DFT-r2SCAN gives N on Ge's site near the interface of pseudomorphic Si0.5Ge0.5 on Si(001) (depth in Si0.5Ge0.5 = 3.1 Å, relative to interface 1) (remark: one site in one model; shallow levels aren't counted) a stable defect charge at EF − EV = 0, with EV that of Si0.5Ge0.5 of 0.00 e and a stable charge q at the Si0.5Ge0.5 conduction-band edge Fermi level position of -1 e.
r²SCAN+rVV10 predicts that the reaction Si-N + H2S → Si-SH + H-N of one molecule with one Si-N bond in amorphous SiOCN with 11 at.% H (Si40O40N18C10H14 model) (at one 1.75 Å bond picked for a low product, with the attacked Si bonded to 2 O and 2 N, and the leaving N to 3 Si at angles of 125° and 126° to the bond, with the molecule beside it, before it reacts) (remark: the glass is a bond-switching model) has an atoms-in-molecules (AIM) charge on the Si undergoing attack of 3.18 e, a QTAIM charge of the leaving N atom of -2.29 e, a Bader charge of the molecule-derived S of -0.02 e and a Bader effective charge of the H atom that undergoes transfer of 0.03 e.
r²SCAN+rVV10 gives (P, N) co-doped anatase TiO2 (1 P_Ti + 1 N_O in 16 f.u.) (most stable configuration found, fully relaxed cell, P1 symmetry, ideal anatase axes with a ≤ b) (remark: this method missed its lab check; the cell is polar, so this may be a frozen ferroelectric's response) a soft-mode frequency along the a axis of 268 cm^-1, a frequency of the b-polarised soft phonon of 233 cm^-1, a soft-mode frequency along the c axis of 327 cm^-1, an a-axis soft-mode contribution normalized to the a-axis ionic dielectric constant of 0.10, a soft-mode fraction of the ionic dielectric constant along b of 0.12 and a soft-mode fraction of the ionic dielectric constant along c of 0.15.
DFT-r2SCAN gives an O atom (bonded to 3 Ga; 2.83 Å from the defect) at interstitial H (charge +1; as a hydroxyl; nearest metals Ga at 2.4 Å, Ga at 2.4 Å, Ga at 2.8 Å, Zn at 2.9 Å and Ga at 3.0 Å) in Ga-Zn-O in the amorphous phase (Ga:Zn at. ratio 5:1) (remark: such values missed their lab check; a learned potential made the glass) a C_Q(¹⁷O) of 5.81 MHz and an EFG asymmetry parameter η of 0.44.
G0W0@ωB97X-D3(BJ)//ωB97X-D3(BJ) predicts that gaseous Hf(NMe2)3(OAc) (name: (acetato)tris(dimethylamido)hafnium) (remark: not checked against measurements) has a BE of occupied level 13 (levels counted from the highest, degeneracies grouped) of 14.8 eV, a BE of occupied level 14 (levels counted from the highest, degeneracies grouped) of 15.0 eV, a BE of occupied level 15 (levels counted from the highest, degeneracies grouped) of 15.4 eV, a BE of occupied level 16 (levels counted from the highest, degeneracies grouped) of 15.7 eV, a BE of occupied level 17 (levels counted from the highest, degeneracies grouped) of 16.1 eV and a BE of occupied level 18 (levels counted from the highest, degeneracies grouped) of 16.4 eV.
DFT-r2SCAN predicts that orthorhombic hafnium disilicide (Cmcm) (C49, cell axes c < a < b, [010] tensile loading with transverse stresses relaxed to zero) has an ε_trans (⊥ load, ⊥ [100]) at ε_axial = +15% of -2.8 %, an ε_trans (⊥ load, ⊥ [100]) at ε_axial = +17.5% of -3.4 %, an ε_trans (⊥ load, ⊥ [100]) at ε_axial = +20% of -4.2 %, an ε_trans (⊥ load, ⊥ [100]) at ε_axial = +22.5% of -4.8 %, an ε_trans (⊥ load, ⊥ [100]) at ε_axial = +25% of -5.4 % and an ε_trans (⊥ load, ⊥ [100]) at ε_axial = +27.5% of -5.7 %.
DFT-r2SCAN gives an In atom (bonded to 6 O; to 5 O without the defect; 2.62 Å from the defect) at an O vacancy holding two H (charge 0; as two H on metals; the missing O was bonded to 2 In and 2 Ga; nearest metals In at 1.9 Å, Ga at 2.1 Å, In at 2.1 Å, Ga at 2.9 Å and Ga at 3.4 Å) in In-Ga-O in the amorphous phase (In:Ga at. ratio 2:1) (remark: such values missed their lab check, which had only other elements; a learned potential made the glass; includes a lasting rearrangement of the glass) an indium-115 quadrupolar coupling C_Q of 165 MHz and an EFG asymmetry parameter η of 0.22.
harmonic transition-state theory on rev-vdW-DF2 predicts that the reaction SiH2Br2* → SiHBr2* + H* on Sc/Si-terminated ScSi(010) (axes c < a < b) (remark: this method missed its lab check on barriers; an adsorbate has partly split; it probably has a faster way to split; further bonds break past the saddle) has a log10 of the forward rate constant in s⁻¹ at 200 °C of 6.8, a log10 of the forward rate constant in s⁻¹ at 300 °C of 7.9, a log10 of the forward rate constant in s⁻¹ at 400 °C of 8.7 and a log10 kb (s⁻¹ per site, unit coverages) at 300 °C of 13.1.
DD-PBE0 on HSE06 geometries predicts that Ga on Ge's site next to Si on Ge's site in rutile GeO2 (P42/mnm) (charge 0, spin 1/2, about Cs symmetry, nucleus: Ge with 6 O at 1.87 to 1.92 Å, 4.27 Å from the atom with the most spin, mean of 2 alike) has a ⁷³Ge quadrupolar coupling constant of 17.8 MHz and a spin-up minus spin-down electron count in the atom's Voronoi cell of 0.000 electrons.
optB86b-vdW gives 4L InSe (AbbA/CaaC/AbbA/BaaB) (stacking notation starts at the bottom, capitals mark anions) (remark: not checked against measurements; sensitive to the choice of valence shells) an interlayer binding energy Eb per interface of 18.72 meV/Å^2.
r²SCAN on r²SCAN+rVV10 geometries gives a surface O atom (bonded to W of the adsorbate; accepting an H bond from O; 1.6 Å above the adsorbate-free surface's top heavy atom) beside reacted WF6 (turned into F6OW (with O from the slab, on Al)) on AlN(10-10) slab with each top Al terminated by a single OH and each top N by a single H (adsorbed at an areal density of 1.08/nm²) (remark: the surface is metastable, as it has a lower form; other products may be lower) an atoms-in-molecules (AIM) charge on O in the ground state of -0.91 e and a q_Bader(O) with the core hole (hole charge included) of -0.56 e.
ωB97M-V/SMD//B3LYP-D4 predicts that the oxidation of the Ge–Si bond in Ge(OH)3-SiH3 (a cluster model of SiGe) by aqueous H2O2 in the presence of HF (nonconcerted oxidation, 3 additional explicit H₂O, 1 M preformed etchant complex) (remark: this method missed its lab check) has a Gibbs free energy of the reactant complex relative to the separated reactants at 25 °C of 15.0 kJ mol⁻¹, a Gibbs activation energy ΔG‡ of TS1 measured from the separate reactants (2 H transfers with formation of the Si-F bond, 25 °C) of 48.3 kJ mol⁻¹, a free energy at 25 °C of the 1st intermediate, before bond scission, taking the separated reactants as zero of 4.6 kJ mol⁻¹, a free energy of INT2 (bond broken, no replacement group bound) with respect to the isolated reactants at 25 °C of -0.5 kJ mol⁻¹, a free energy of the third intermediate referenced to infinitely separated reactants (bond cleaved, no new group in its place) at 25 °C of -35.7 kJ mol⁻¹ and a Gibbs energy of the fourth transition state relative to the separated reactants (Ge-O forms, O-O breaks and 2 H transfers, 25 °C) of 48.9 kJ/mol.
optB88-vdW//rev-vdW-DF2 predicts that cleavage of iodine from surface-bound NiI2, with NiI and I both staying adsorbed, on NiAl(100) terminated by aluminum (remark: the same calculation in rev-vdW-DF2 missed its lab check) has an activation energy from the adsorbed reactant of 0.01 eV.
DFT-PBEsol gives zinc blende AlN with Y on 16.7% of the cation sites (stress-free, one quasi-random Al40Y8N48 cell) (remark: not checked against measurements) a relative energy (wurtzite phase = 0) of 125.3 meV per formula unit.
optB88-vdW//rev-vdW-DF2 gives Ni(CH3CH(CH2)CH3)(tmeda)Cl adsorbed on Al-terminated Ni2Al3(10-11) (tmeda: tetramethylethylenediamine) (remark: the same calculation in rev-vdW-DF2 missed its lab check; some starts fell apart, so it may be short-lived) a ΔE_form, energy zero set by solid Ni and CH4, NH3, HCl and H2 gases of 6.42 eV.
DFT-PBEsol gives the band of the symmetric C-H stretch of CH3 bonded to Ga (one mode per cell) at the reacting site after the step O-GaMe2* + H2O → O-GaMe(OH)* + CH4 (earlier: GaMe3 binds at O-H and loses Me as CH4) on a-InGaZnO4 (6.9 OH/nm²) (1.2 nm² surface cell) (remark: one small patch, and a learned potential made the glass; the product may have lower forms) an average length of the stretching bonds of 1.101 Å.